First-principles data

| Formula | Symmetry | System | Functional | Electronic density of states near the Fermi level (within about 0.4 eV) [states/eV per atom] |
|---|---|---|---|---|
| molybdenum mononitride (MoN) | P3m1 | Ge substitutional on Mo, 1 of 18 replaced | r²SCAN+SOC | 0.505 |